First-principles data

RbPbI$_{2}$Br [Pmmm], starting from the P21/m structure; r2SCAN meta-GGA (remark: doubtful: it includes the strain energy of another functional's geometry); energy relative to the Pmmm phase -0.03 meV per atom
L12 Cu$_{3}$Al; SevenNet-0 (machine-learned potential); energy relative to the Pmmm phase -25.54 meV per atom
CsPbI$_{2}$Br [Pmmm], starting from the P21/m structure; revPBE (remark: doubtful: it includes the strain energy of another functional's geometry); energy relative to the Pmmm phase -0.11 meV per atom
MnCo3 [P63/mmc]; MACE-MPA-0 (machine-learned potential); energy relative to the Pmmm phase -27.21 meV per atom
TlPbI$_{2}$Br [P2$_{1}$/m]; DFT-LDA (remark: doubtful: it includes the strain energy of another functional's geometry); energy relative to the Pmmm phase -28.35 meV per atom